First-principles data

ordered W0.875Mo0.125 [Im-3m] by DFT (r2SCAN) => elastic shear modulus 156 GPa, Young modulus 401 GPa
Sc3SbTe3 [Pm-3m] by r2SCAN+rVV10 => elastic shear modulus 37 GPa, Young modulus 93 GPa
Nb2Sb4O11 [P-1] by DFT (r2SCAN) => elastic shear modulus 34 GPa, Young modulus 82 GPa
AgCsTe2 [C2/m] by r2SCAN+rVV10 => elastic shear modulus 8 GPa, Young modulus 22 GPa
GaCo3Nb2 [P6_3/mmc] by DFT (r2SCAN) => elastic shear modulus 81 GPa, Young modulus 213 GPa
Sc3SbSe2 [C2/c] by DFT-PBEsol => elastic shear modulus 45 GPa, Young modulus 114 GPa
SnZn2O4 [R-3] by DFT (r2SCAN) => elastic shear modulus 35 GPa, Young modulus 94 GPa
Ga2ZnGeN4 [I-42m] by DFT (r2SCAN) => elastic shear modulus 108 GPa, Young modulus 273 GPa
V2Nb2C3 [C2/m] by DFT (r2SCAN) => elastic shear modulus 145 GPa, Young modulus 362 GPa
Lu3S4 [I4/mmm] by DFT (r2SCAN) => elastic shear modulus 57 GPa, Young modulus 140 GPa
WNb4Se10 [R3m] by r2SCAN+rVV10 => elastic shear modulus 28 GPa, Young modulus 69 GPa
V3NbO8 [Amm2] by r2SCAN+U => elastic shear modulus 98 GPa, Young modulus 253 GPa
ZnNdSbO [P4/nmm] by DFT (r2SCAN) => elastic shear modulus 29 GPa, Young modulus 76 GPa
geikielite (TiMgO3) [R-3] by r2SCAN+rVV10 => elastic shear modulus 97 GPa, Young modulus 246 GPa
AlZn4Ag5 [P4/mmm] by DFT (r2SCAN) => elastic shear modulus 26 GPa, Young modulus 71 GPa
CrP [Pnma] by DFT (r2SCAN) => elastic shear modulus 92 GPa, Young modulus 204 GPa
Cu2AgAsTe4 [I-42m] by r2SCAN+rVV10 => elastic shear modulus 19 GPa, Young modulus 51 GPa
columbite-type SnO2 by r2SCAN+rVV10 => elastic shear modulus 91 GPa, Young modulus 239 GPa [measured: SnO2 (P42/mnm): shear modulus = 98 GPa (polycrystal, 293 K), Young's modulus = 263 GPa (298 K)]
ScLiO2 [I4_1/amd] by DFT (r2SCAN) => elastic shear modulus 87 GPa, Young modulus 214 GPa
GaHo3S6 [Cmc2_1] by DFT (r2SCAN) => elastic shear modulus 34 GPa, Young modulus 89 GPa
LaBi3Te6 [P21/m] by r2SCAN+rVV10 => elastic shear modulus 14 GPa, Young modulus 36 GPa
GaZnAgTe3 [I-42d] by r2SCAN+rVV10 => elastic shear modulus 20 GPa, Young modulus 53 GPa
NaNbO3 [Pnma] by DFT (r2SCAN) => elastic shear modulus 96 GPa, Young modulus 230 GPa
Pd7MnGe2 [I4/mmm] by DFT (r2SCAN) => elastic shear modulus 51 GPa, Young modulus 139 GPa